Formula	Space group	Theory	Result
HgCs<sub>2</sub>F<sub>4</sub>	No. 139	r²SCAN + spin-orbit coupling	energy separation of the spin-split valence bands 0.00 meV; spin-splitting parameter α of the valence band 0.00 eV Å; spin splitting of the conduction band 0.00 meV; k-linear conduction-band spin-splitting coefficient 0.00 eV Å
Al<sub>2</sub>Cu<sub>2</sub>PdFeHf<sub>2</sub>	No. 115	r²SCAN	enthalpy of formation -0.45 eV per atom
tolbachite (copper(II) chloride)	No. 12	r²SCAN+U+rVV10	computed band gap 1.49 eV
Ga<sub>2</sub>PtTi<sub>2</sub>	No. 127	r²SCAN	real part ε<sub>1</sub> of the complex permittivity for 633 nm light 7.2; dielectric loss factor ε″ at 633 nm wavelength 24